Calculated properties

With PBE0@PBE, we obtain for CaAl2ZrO6 [I-42m] (at 5 GPa) a calculated minimum direct energy gap of 5.376 eV.
With PBE, we obtain for cubic BiF6Tl3 [Fm-3m, #225] (at 1 GPa) a calculated minimum direct energy gap of 2.583 eV.
Calculations on rhombohedral Bi2Te3 (bismuth telluride) [R-3m, #166] (-0.5% (0001) biaxial strain) with LDA (VWN) yield a calculated minimum direct energy gap of 0.203 eV. In the lab, unstrained Bi2Te3 (R-3m) shows a smallest direct gap of 0.18 eV.
Calculations on BaSrP4O12 [P2/m] (+0.75% shear strain between [100] and [010]) with PBE yield a calculated minimum direct energy gap of 5.350 eV.